Within PBEsol, a (110) slab of Ti3TaIn2 in P4/mmm, #123 (4.6 Å film) is found to have a work function Φ of 4.29 eV.